According to r2SCAN meta-GGA, lanthanum vanadium oxide (La₃VO₇) in P6₃, no. 173 has a volumetric mass density of 5.85 g cm⁻³, a signed distance to the hull of all other phases (positive above) of 18 meV atom⁻¹ and a cohesive energy of the solid of 6.75 eV atom⁻¹.

According to r2SCAN meta-GGA, Li₃Cd₃Ga₂Nb₄O₈ in P-3m1, no. 164 has a volumetric mass density of 6.58 g cm⁻³, a cohesive energy of the solid of 5.06 eV atom⁻¹ and a DOS(EF) of 0.076 per eV per atom.